- TaNi2B4 [Immm]: DFT (r2SCAN) magnitude of the Ni quadrupole coupling constant 14.1 MHz, highest zero-field quadrupole resonance frequency of the Ni nuclei 7.54 MHz
- CsRbSiS3 [C2/m]: DFT (r2SCAN) Eg (r2SCAN, no SOC) 3.34 eV
- Hf2ZrPd3 [P4/mmm]: DFT (r2SCAN) ωp 4.85 eV, r.m.s. Fermi speed 4.67 ×10⁵ m/s, ρ0λ product 10.3 ×10⁻¹⁶ Ω m², ħω_p,min 2.80 eV, maximum plasma energy ħω_p 5.61 eV, resistivity × MFP along the best axis 7.86 ×10⁻¹⁶ Ω m²
- Zn2SiS4 [I-42m]: DFT (r2SCAN) effective mass of electrons 0.35 m₀
- LaCoZn2 [Cmcm]: DFT (r2SCAN) elastic tensor component C44 42.8 GPa, elastic tensor component C55 70.8 GPa, elastic tensor component C66 38.0 GPa
- CdFe2I6Cl2 [P-3]: r2SCAN+U+rVV10 magnitude of the spin contribution to the iron magnetic moment in the presence of SOC 3.69 μB, magnitude of the spin contribution to the chlorine magnetic moment in the presence of SOC 0.18 μB
- KMg3(CO3)4 [R32]: DFT (r2SCAN) Vzz at the K nucleus -2.11 ×10²¹ V/m², EFG asymmetry (K) 0.00, magnitude of the K quadrupole coupling constant 3.08 MHz, highest zero-field quadrupole resonance frequency of the K nuclei 1.54 MHz, Vzz at the Mg nucleus 0.95 ×10²¹ V/m², EFG asymmetry (Mg) 0.18
- Hf2RuPt [Cmcm]: DFT (r2SCAN) Vzz at the Ru nucleus -5.91 ×10²¹ V/m², EFG asymmetry (Ru) 0.03, magnitude of the Ru quadrupole coupling constant 65.8 MHz, highest zero-field quadrupole resonance frequency of the Ru nuclei 19.7 MHz
- Pt2Zn3Al [Fd-3m]: DFT (r2SCAN) formation energy per atom -0.61 eV/atom
- CsAtO3 [R3m]: DFT (r2SCAN) Vzz at the O nucleus 14.2 ×10²¹ V/m², EFG asymmetry (O) 0.03, magnitude of the O quadrupole coupling constant 8.76 MHz, highest zero-field quadrupole resonance frequency of the O nuclei 2.63 MHz
- Rb2Y2PaSe6 [C2/m]: r2SCAN+rVV10 opposite-spin valence band edge below the VBM 1.73 eV, onset of opposite-spin states above the bottom of the conduction band 0.10 eV
- GaZrMoO6 [P42nm]: hybrid DFT (HSE06) max abs(m) in Mo atomic spheres 0.52 μB
- Y3Te4 [C2/m]: r2SCAN+rVV10 occupation n_4d per Y atom 2.0, occupation n_5s per Te atom 1.7, centre of gravity of the occupied Te 5s states with respect to the Fermi energy -12.04 eV, occupation n_5p per Te atom 4.6, centre of gravity of the occupied Te 5p states with respect to the Fermi energy -3.64 eV
- LaO(NO3) [Pcca]: r2SCAN+rVV10 effective mass of electrons along the crystallographic c axis 5.5 m₀, electron effective mass along a 12 m₀
- RaHg4F12 [Im-3m]: DFT (r2SCAN) mean Ra Bader volume 25.5 Å^3, mean Hg Bader volume 17.3 Å^3, mean F Bader volume 15.5 Å^3
- 2H-VTe2: r2SCAN+rVV10 electronic density of states at the Fermi level N(EF) 0.36 per eV per atom
- La6InTe5 [C2/m]: r2SCAN+rVV10 DOS(EF) (with SOC) 0.50 per eV per atom
- C8H12Li2N2O13 [P2_1/m]: r2SCAN+rVV10 average volume per atom 8.7 Å^3/atom
- LaRuRhB2 [F222]: DFT (r2SCAN) absorption cross section per particle volume (C_abs/V) for a small sphere immersed in water, 400 to 700 nm 11 μm²/μm³, absorption cross section per particle volume (C_abs/V) for a small sphere immersed in water, 700 to 1350 nm 5.5 μm²/μm³
- ScPSe3S [P-1]: r2SCAN+rVV10 convex hull distance ΔE_hull 8 meV per atom, atomisation energy per atom 4.07 eV/atom, ρ 3.91 g/cm3
- Ca9B2C4Cl8 [Cmcm]: DFT (r2SCAN) convex hull distance ΔE_hull 0.0 meV per atom, atomisation energy per atom 4.76 eV/atom, ρ 2.52 g/cm3
- CdSeO4·H2O [P21/c]: DFT (r2SCAN) shear modulus G 19.1 GPa, modulus of elasticity in tension 48.7 GPa, negative ratio of transverse to axial strain 0.27, ρ 4.35 g/cm3, K 31.8 GPa, universal anisotropy factor AU 1.5
- Fe2MnGa [P4/mmm]: DFT (r2SCAN) hyperbolic bandwidth 0.00 eV, mean interband ε″ (800–2500 nm) 49
- Ti3Pt [Pm-3n]: DFT (r2SCAN) average spin moment ms per Ti site including the moments it induces 0.53 μB
- C2H10Cl2N2O [P21/c]: r2SCAN+rVV10 formation energy per atom -0.47 eV/atom
- Ba2IrZn [Amm2]: DFT (r2SCAN) Ba 5d projected DOS at the Fermi level (states/eV per Ba atom) 0.59, Ir 5d projected DOS at the Fermi level (states/eV per Ir atom) 0.42, Zn 3d projected DOS at the Fermi level (states/eV per Zn atom) 0.012
- Y2PdAu [Amm2]: DFT (r2SCAN) first-neighbor distance r(Y–Pd) 2.92 Å, first-neighbor distance r(Pd–Au) 2.94 Å, first-neighbor distance r(Y–Au) 2.95 Å
- CaAg5 [F-43m]: DFT (r2SCAN) unscreened free-electron (Drude) plasma energy 5.87 eV, ħω of the lowest plasmon 5.89 eV, plasmonic quality factor −ε1/ε2 at 633 nm 1.8, percentage of solar radiation absorbed by an opaque slab 23 %, luminous transmittance T_lum for a 10 nm thin film 44 %, mean interband ε″ (800–2500 nm) 36
- LaRhP [P2_13]: DFT (r2SCAN) elastic tensor component C11 135 GPa, elastic tensor component C12 108 GPa, elastic tensor component C44 40.8 GPa
- KEuP4O12 [P21]: r2SCAN shifted to the HSE06 gap E_onset (direct absorption, α = 1/μm) 3.38 eV, calculated excess of the optical onset over the energy gap 0.01 eV, E_onset (direct absorption, α = 10/μm) 3.44 eV, optical absorption coefficient for vertical transitions at a wavelength of 589 nm 0.00 per μm, ideal PCE at 0.5 μm absorber thickness (direct transitions only) 1.8 %
- C15H11Br2N3Zn [C2/c]: r2SCAN+rVV10 energy separation ΔE to the next valence band 0.00 eV
- ordered Sc2In0.5Al0.5N [P-6m2]: DFT (r2SCAN) formation energy per atom -1.28 eV/atom